Simulation summary

Within DFT-PBE, hexagonal Ni4CuAl5 [P-6m2] is found to have a DOS within ~0.2 eV of EF of 0.394 states/eV per atom.
TiVSi4 [F222] (-2.4% biaxial strain in the (100) plane) was studied in revPBE, where its DOS within ~0.2 eV of EF equals 0.296 states/eV per atom.
HfN [P63/mmc] (started as NiAs type) was studied in r2SCAN+rVV10, where its DOS within ~0.2 eV of EF equals 0.331 states/eV per atom and its average electron speed at the Fermi level equals 5.370 10⁵ m/s.
Within DFT-PBE, PdNiSi2 [Pmn21] (-1.2% uniaxial strain along [010]) is found to have a DOS within ~0.2 eV of EF of 0.247 states/eV per atom.
monoclinic BaSr3Pb4 [Cm] ((001)-plane biaxial strain: +1%, cell clamped out of plane) was studied in DFT-PBE, where its DOS within ~0.2 eV of EF equals 0.463 states/eV per atom, its strain energy per atom equals 1.464 meV/atom and its average in-plane stress (σxx + σyy)/2 (tensile > 0) equals 0.658 GPa.
tetragonal Pt2Ni2GeSi3 [P4mm] (biaxially strained by -1% in the (001) plane) was studied in DFT (LDA), where its DOS within ~0.2 eV of EF equals 0.282 states/eV per atom.
Within SCAN, hexagonal HfRhGe [P-62m] (biaxially strained by -2% in the (0001) plane) is found to have a DOS within ~0.2 eV of EF of 0.497 states/eV per atom.
orthorhombic VPtNi [Pmmm] (biaxially strained by -3% in the (001) plane) was studied in WC, where its DOS within ~0.2 eV of EF equals 0.735 states/eV per atom.